compound & system & method & result \\
\hline
gaseous Sn(OAc)⁺ & singlet, cation of: (acetato)tin & ωB97X-D3(BJ) & Sn–O distance (center to ligand) 2.123 Å; θ(O–Sn–O) 62 ° \\
third transition state in the aqueous cleavage of the Sn-O bond of Sn(OH)3-OSn(OH)3 (a cluster model of SnO2) by HF2⁻ with NH4⁺ & 3 further explicit waters, etchant at 1 mol/L, its parts already together, a path on which the metal first binds the new group; at this point: Sn-O breaks & B3LYP-D4/C-PCM & Sn-O bond distance (bond to the leaving group) 3.243 Å; abs(ν$_{imag}$) 78 cm^-1 \\
TS2 for cleavage of the Sn–O bond of the SnO$_{2}$ model cluster Sn(OH)$_{3}$-OSn(OH)$_{3}$ by NH$_{3}$ in water & 3 further explicit waters, etchant at 1 mol/L, a path on which the metal first binds the new group; at this point: Sn-O breaks & B3LYP-D4/C-PCM & Sn-O bond distance (bond to the leaving group) 3.181 Å; abs(ν$_{imag}$) 47 cm^-1 \\
second transition state in the aqueous cleavage of the Sn-O bond of Sn(OH)3-OIn(OH)2(H2O) (a cluster model of an oxide of In, Ga, Zn or Sn, such as IGZO or ITO) by H2O2 (keeping its O-O bond) & 3 further explicit waters, etchant at 1 mol/L, a path on which the metal first binds the new group; at this point: H transfer & B3LYP-D4/C-PCM & Sn-O bond distance (bond to the leaving group) 2.145 Å; abs(ν$_{imag}$) 413 cm^-1 \\